## strontium iridium germanide (Sr₃Ir₂Ge₄) (C2/m)
r²SCAN results
permittivity at 633 nm (ε1): 3.5
permittivity at 633 nm (ε2): 11

## barium indium vanadium fluoride (BaInVF₆) (P3m1)
r²SCAN+U results
effective density of valence states at 300 K: 6e+20 per cm³
distance to the next valence band of its spin: 0.02 eV
distance to the valence top of the other spin: 0.35 eV

## 1T-CrTe2 (P-3m1)
HSE06 results
theoretical band gap: 0.00 eV

## lanthanum cobalt palladium nitride (La₂CoPdN) (P4/mmm)
r²SCAN results
log moment slope with log volume: 1.42
hydrostatic bulk modulus: 100 GPa